{"formula": "rutile tungsten dioxide", "sg": "No. 136", "xc": "PBE+rVV10L", "near-Fermi-level density of states (DOS, window half-width ≈ 0.2 eV) [states/eV per atom]": 0.263}